optB88-vdW//rev-vdW-DF2 gives adsorbed B2 on the Ni-terminated (100) surface of δ-Ni2Si (axis convention b < a < c) (remark: the same calculation in rev-vdW-DF2 missed its lab check) a formation energy (against BH3(g) and H2(g)) of -0.76 eV.
r2SCAN+rVV10//rev-vdW-DF2 predicts that surface-bound NH2 on aluminum-terminated Al3Ti(110) (remark: the same calculation in rev-vdW-DF2 missed its lab check) has a formation energy (against NH3(g) and H2(g)) of -1.14 eV.
RPBE//rev-vdW-DF2 gives Mo(CH3)Cl2 adsorbed on Mo(110) (remark: the same calculation in rev-vdW-DF2 missed its lab check; some starts fell apart, so it may be short-lived) a formation energy (against Mo(s), CH4(g), HCl(g) and H2(g)) of -0.84 eV.
RPBE//rev-vdW-DF2 gives NH2 adsorbed on Ru(10-15) precovered with 8.9 O per nm² (1.35 nm² cell) (remark: the same calculation in rev-vdW-DF2 missed its lab check on clean surfaces; the layer rearranges into a higher form than its reference, and a lower one may exist; the search may have missed a lower arrangement of the layer) a formation energy (against NH3(g) and H2(g)) of -0.51 eV and a change in adsorption energy from the clean surface (positive if weaker) of 0.32 eV.
RPBE//rev-vdW-DF2 predicts that CHOH(ads) on Ir(211) (remark: the same calculation in rev-vdW-DF2 missed its lab check) has a formation energy (against CH4(g), H2O(g) and H2(g)) of 1.10 eV.
RPBE//rev-vdW-DF2 gives CCCH2O adsorbed on Cu(111) (remark: the same calculation in rev-vdW-DF2 missed its lab check) a formation energy (against CH4(g), H2O(g) and H2(g)) of 6.82 eV.
r²SCAN predicts that interstitial O in amorphous InGaZnO4 (at a site where it rests at charge 0 as a peroxide ion, with O bonded to Ga at 1.95 Å, Ga at 2.16 Å, and O bonded to Zn at 1.99 Å, Ga at 2.03 Å, Fermi level at the conduction band minimum, against ½O2) (remark: a learned potential made the glass; not checked against measurements, and a related check on crystals missed; one site in one model; includes a lasting rearrangement of the glass) has a formation energy (charge -2) of -0.56 eV.
rev-vdW-DF2 predicts that MoNI adsorbed on Mo/N-terminated β-Mo2N(001) (remark: this method missed its lab check) has a formation energy (against Mo(s), HI(g), NH3(g) and H2(g)) of -1.46 eV.
optB88-vdW//rev-vdW-DF2 predicts that atomic N adsorbed on Rh(111) precovered with 9.9 O per nm² (1.01 nm² cell) (remark: the same calculation in rev-vdW-DF2 missed its lab check on clean surfaces; the layer rearranges into a higher form than its reference, and a lower one may exist; the search may have missed a lower arrangement of the layer) has a formation energy (against NH3(g) and H2(g)) of 1.99 eV and a change in adsorption energy from the clean surface (positive if weaker) of 1.62 eV.
optB88-vdW//rev-vdW-DF2 gives adsorbed CCC on the Al-terminated γ-TiAl(110) surface (remark: the same calculation in rev-vdW-DF2 missed its lab check) a formation energy (against CH4(g) and H2(g)) of 3.62 eV.
RPBE//rev-vdW-DF2 predicts that CHNH adsorbed on Si-terminated MnP-type RhSi(011) (axes b < a < c) (remark: the same calculation in rev-vdW-DF2 missed its lab check) has a formation energy (against CH4(g), NH3(g) and H2(g)) of 1.99 eV.
r²SCAN predicts that substitutional F at the O site in a-InGaZnO with In:Ga:Zn = 1:4:1 (site: O, original neighbors: Ga 1.85 Å, Ga 1.90 Å, Ga 2.13 Å, Zn 2.20 Å, Fermi level: CBM, reference states: ½F2 and ½O2) (remark: a learned potential made the glass; not checked against measurements; one site in one model) has a formation energy (charge +1) of -0.71 eV.